Computed values

CSiW$_{2}$ (space group P$\bar{6}$m2, #187) by PET-MAD-S 1.6 (machine-learned potential) -> volume 13 Å³/atom